Simulation summary

compound; space group; functional; threshold energy for direct absorption of 1 per micrometer [eV]; calculated absorption onset energy minus bandgap [eV]; threshold energy for direct absorption of 10 per micrometer [eV]; optical absorption coefficient for vertical transitions at a wavelength of 589 nm [per μm]; ideal solar cell efficiency η (thickness L = 0.5 μm, direct absorption) [%]
LiTl2MnBr5; Cmc21; r2SCAN+U+rVV10 shifted to the HSE06 gap; 3.82; 0.50; 4.45; 0.00; 0.3
SrCa5Se6; C2/m; r2SCAN+rVV10 shifted to the HSE06 gap; 3.86; 0.88; 3.99; 0.00; 0.1
MnP4O12; Pbcn; r2SCAN+U shifted to the HSE06 gap; 3.11; 0.01; 3.22; 0.00; 2.9
Cs2UO2Br4; P21/c; r2SCAN+rVV10 shifted to the HSE06 gap; 3.61; 0.16; 3.66; 0.00; 0.9